Simulation summary

AlNb4C3 MAX phase was studied in r2SCAN, where its density equals 6.95 g/cm³, its energy above competing phases equals 12 meV/atom, its cohesive energy equals 7.17 eV/atom and its states at Fermi level equals 0.28 per eV per atom. In the lab, AlNb4C3 (P63/mmc) shows a density of 7.06 g/cm³ (theoretical density from lattice parameters).